compound	symmetry	functional	calculated band gap including spin-orbit coupling [eV]	lab value
Ta3PdAu	#107	r²SCAN	0.00	-
CuSnAs2	#31	HSE	0.00	-
AuAsTe	#46	HSE	0.00	-
Sr2PdAu3Bi4	P-4m2	r2SCAN+rVV10	0.00	-
Ca2PaH8	#71	r²SCAN	0.00	-
Ni5AlSb	#123	HSE	0.00	-
Hf3Zr3ZnSb2	#189	r²SCAN	0.00	-
Au3Sn2Bi	#11	r²SCAN	0.00	-
C14 ScOs2	-	r²SCAN	0.00	band gap = 0 eV (C14, a metal, no gap)
CaAsI	P21/m	r2SCAN+rVV10	0.00	-
V2IrPd3	#25	r²SCAN	0.00	-
La4PtSn3	#25	r²SCAN	0.00	-
TiCoPtZn	#216	r²SCAN	0.00	-
TlCuTe	#187	HSE	0.00	-
La4CoSnSb	#63	r²SCAN	0.00	-
Ba3SrMg2Te2O12	R3m	HSE	4.05	-
La2MgAu3Sn4	P-4m2	r²SCAN	0.00	-
BaPt4Ga2	P42/mnm	r²SCAN	0.00	-
ScMg5Pt6	#65	r²SCAN	0.00	-
Sr2PdPtGa4	#38	r²SCAN	0.00	-
Ti2BiSe	#14	r²SCAN	0.00	-
Sc3Te2Se	#12	HSE	0.00	-
SrRu2IrGa4	#166	r²SCAN	0.00	-
Ti2MoTe6	#12	r2SCAN+rVV10	0.00	-